tetragonal Pt₂Ge [P4/nmm, no. 129] was studied in r2SCAN, where its interband ε2 (0.5 eV) equals 29, its interband ε2 (0.75 eV) equals 30, its interband ε2 (1 eV) equals 45, its interband ε2 (1.25 eV) equals 48, its interband ε2 (1.5 eV) equals 40 and its interband ε2 (2 eV) equals 20.
tetragonal Ga₂Ba₅Ge [I4/mcm, no. 140] was studied in r2SCAN, where its quadrupole coupling size (Ge) equals 13.0 MHz and its highest NQR line (Ge) equals 2.16 MHz.
triclinic Li₂Rb₂SiO₄ [P1̄, no. 2] was studied in r2SCAN, where its electron mass (at 10° from [110]) equals 0.45 m_e, its electron mass (at 12° from [10−1]) equals 0.48 m_e and its electron mass (at 19° from [1−11]) equals 0.50 m_e.
orthorhombic Ta₃CAs [Cmcm, no. 63] was studied in r2SCAN, where its plasma frequency equals 4.73 eV, its rms Fermi velocity equals 5.80 ×10⁵ m/s, its resistivity times mean free path equals 13.5 ×10⁻¹⁶ Ω m², its lowest plasma frequency equals 3.69 eV, its highest plasma frequency equals 5.38 eV and its resistivity times mean free path along best axis equals 11.4 ×10⁻¹⁶ Ω m².
Within r2SCAN, La3Ce2UN6 [C2/m] is found to have a nearest neighbours (U–N) of 2.30 Å, a nearest neighbours (Ce–N) of 2.52 Å and a nearest neighbours (La–N) of 2.63 Å.
Within r2SCAN+U, triclinic Fe₇O₂F₁₄ [P1̄, no. 2] is found to have an other spins edge below the valence band top of 0.81 eV and an other spins edge above the conduction band bottom of 0.24 eV.
Within r2SCAN+rVV10, hexagonal Os₂La₂Cl [P6₃/mmc, no. 194] is found to have a nearest neighbours (Os–Os) of 2.48 Å, a nearest neighbours (La–Os) of 3.02 Å and a nearest neighbours (La–Cl) of 3.27 Å.
monoclinic Bi₂Tl₃AsTe₆ [C2/m, no. 12] was studied in r2SCAN+rVV10, where its field gradient Vzz (Bi) equals -2.49 ×10²¹ V/m², its field gradient's asymmetry (Bi) equals 0.34, its quadrupole coupling size (Bi) equals 25.4 MHz, its highest NQR line (Bi) equals 4.20 MHz, its field gradient Vzz (As) equals 0.85 ×10²¹ V/m² and its field gradient's asymmetry (As) equals 0.92.
tetragonal WMgO₄ [I4₁/amd, no. 141] was studied in r2SCAN, where its nearest neighbours (W–O) equals 1.78 Å and its nearest neighbours (Mg–O) equals 2.03 Å.
monoclinic Sb₂AsSe [Cm, no. 8] was studied in r2SCAN+rVV10, where its unscreened plasma energy of free electrons equals 5.27 eV, its least unscreened plasma energy over polarisations equals 4.53 eV, its lowest plasmon equals 17.04 eV, its plasmonic quality −ε1/ε2 at 633 nm equals 0.22, its sunlight absorbed by an opaque piece equals 36 % and its daylight through a 10 nm film equals 18 %.
Within r2SCAN, monoclinic Zn₂Zr₆Sc [C2/m, no. 12] is found to have a volume of 21.4 Å³/atom.
Within r2SCAN+U, rhombohedral HfMn₂CaO₆ [R3, no. 146] is found to have a mean electron mass of 2.10 m_e.
hexagonal In₃CuPd₂Sc₃ [P6̄2m, no. 189] was studied in r2SCAN, where its interband ε2 (0.5 eV) equals 19, its interband ε2 (0.75 eV) equals 11, its interband ε2 (1 eV) equals 39, its interband ε2 (1.25 eV) equals 48, its interband ε2 (1.5 eV) equals 33 and its interband ε2 (2 eV) equals 23.
Within r2SCAN, SrNiN3 [C2/m] is found to have a mean electron mass of 4.40 m_e.
monoclinic TiCrCsF₆ [C2, no. 5] was studied in r2SCAN+U, where its site moments (Cr) equals 3.12 μB and its site moments (Ti) equals 0.72 μB.
Within r2SCAN+U, monoclinic PuK₂RbBr₆ [P2₁/c, no. 14] is found to have a net moment of 0.50 μB/atom.